Calculated properties

chlorine-terminated Si(001)-2×1 surface, reaction H(g) + Cl* → HCl(g) (abstraction by a radical) at a surface Si atom, 2.36 nm² supercell
functional: transition-state theory on HSE06-D3(BJ)//r2SCAN+rVV10
remark: r2SCAN+rVV10 missed its lab check on barriers
log10 of the rate of crossing the barrier in s⁻¹ (from the gas at 1 Torr, per free site, 400 °C): 3.3
log10 of the rate of crossing the barrier in s⁻¹ (from the gas at 1 Torr, per free site, 600 °C): 4.0
log10 of the rate of crossing the barrier in s⁻¹ (from the gas at 1 Torr, per free site, 800 °C): 4.4
log10 of the rate of crossing the barrier in s⁻¹ (from the gas at 1 Torr, per free site, 1000 °C): 4.6

α-cristobalite SiO2(101) with 4.9 single silanols per nm², reaction O-H* + SiHCl3 → O-SiCl3* + H2 (first ligand exchange), 1.63 nm² cell
functional: transition-state theory on RPBE//r2SCAN+rVV10
remark: r2SCAN+rVV10 missed its lab check on barriers
log10 of the rate of crossing the barrier in s⁻¹ (from the gas at 1 Torr, per free site, 100 °C): -22.2
log10 of the rate of crossing the barrier in s⁻¹ (from the gas at 1 Torr, per free site, 200 °C): -17.3
log10 of the rate of crossing the barrier in s⁻¹ (from the gas at 1 Torr, per free site, 300 °C): -14.2
log10 of the rate of crossing the barrier in s⁻¹ (from the gas at 1 Torr, per free site, 400 °C): -11.9